Computed values

Q: What does MACE-MPA-0+D3(BJ) (machine-learned potential) give for a neutral oxygen vacancy defect ($\mathrm{Vac_{O}}$) (site 1 of 3) in beta-lithium phosphate [Pmn2$_1$] (32-atom cell, from the pure elements)?
A: The energy of formation is 5.79 eV.

Task: estimate the LAK result for a neutral sodium vacancy defect ($\mathrm{Vac_{Na}}$) in tetragonal sodium iron arsenide [P4/nmm] (24-atom cell, from the pure elements) (remark: doubtful: it includes the strain energy of another functional's geometry).
Answer: energy of formation -2.75 eV

Q: What does r²SCAN+rVV10 give for a neutral lithium interstitial ($\mathrm{Li_{i}}$) in orthorhombic lithium chromate [Cmcm] (28-atom cell, from the pure elements) (remark: doubtful: it includes the strain energy of another functional's geometry)?
A: The energy of formation is -1.57 eV.

Task: estimate the rev-vdW-DF2 result for a neutral boron vacancy defect ($\mathrm{Vac_{B}}$) in tetragonal yttrium nickel borocarbide [I4/mmm] (30-atom cell, from the pure elements) (remark: doubtful: it includes the strain energy of another functional's geometry).
Answer: energy of formation 2.06 eV

Q: What does DFT (PBEsol) give for a neutral indium vacancy defect ($\mathrm{Vac_{In}}$) (6-fold site) in inverse spinel cadmium indate [Imma] (28-atom cell, from the pure elements)?
A: The energy of formation is 8.27 eV.

Task: estimate the DFT (PBE) result for a neutral In-on-Ga antisite in InGaMgO4 [R3m] (28-atom cell, from the pure elements) (remark: doubtful: it includes the strain energy of another functional's geometry).
Answer: energy of formation 1.69 eV

Q: What does DFT (PBEsol) give for a neutral oxygen vacancy defect ($\mathrm{Vac_{O}}$) (4-fold site) in tetragonal ordered Hf$_{0.75}$Ti$_{0.25}$O$_2$ [I$\bar{4}$2m] (24-atom cell, from the pure elements)?
A: The energy of formation is 5.82 eV.

Task: estimate the SevenNet-l3i5 (machine-learned potential) result for a neutral fluorine interstitial defect ($\mathrm{F_{i}}$) in monoclinic ordered Ge$_{0.25}$Si$_{0.75}$O$_2$ [C2] (24-atom cell, from the pure elements).
Answer: energy of formation 0.27 eV

Task: estimate the DFT (PBEsol) result for a neutral Zr vacancy in Zr2InC MAX phase [P63/mmc] (32-atom cell, from the pure elements).
Answer: energy of formation 5.66 eV

Q: What does SCAN give for a neutral Ge interstitial in Ge3Si3N8 [P31c] (28-atom cell, from the pure elements) (remark: doubtful: it includes the strain energy of another functional's geometry)?
A: The energy of formation is 4.79 eV.

Task: estimate the SevenNet-l3i5 (machine-learned potential) result for a neutral germanium vacancy defect ($\mathrm{Vac_{Ge}}$) in orthorhombic LiGe$_2$N$_3$ [Cmc2$_1$] (36-atom cell, from the pure elements).
Answer: energy of formation 8.90 eV

Task: estimate the DFT (r2SCAN) result for a neutral antimony vacancy defect ($\mathrm{Vac_{Sb}}$) in tetragonal ordered InAs$_{0.5}$Sb$_{0.5}$ [P$\bar{4}$m2] (32-atom cell, from the pure elements).
Answer: energy of formation 2.30 eV